{"formula": "S-modified Mo(110) (4.8 S nm⁻² added to the bare surface)", "case": "recoil ejection of Mo from the surface, Mo launched straight out along the surface normal, E_recoil = 7.765 eV, 10×Mo-Mo + 1×Mo-S bonds, 1.83 Å under the highest atom, A = 0.84 nm², T = 0 K, one run", "xc": "r2SCAN molecular dynamics", "restoring force on the molybdenum atom at t = 14.6 fs [eV/Å]": 2.94, "restoring force on the molybdenum atom at t = 27.32 fs [eV/Å]": 1.99, "restoring force on the molybdenum atom at t = 44.01 fs [eV/Å]": 1.97, "restoring force on the molybdenum atom at t = 62.56 fs [eV/Å]": 1.82, "restoring force on the molybdenum atom at t = 80.07 fs [eV/Å]": 1.57, "restoring force on the molybdenum atom at t = 104.26 fs [eV/Å]": 1.40}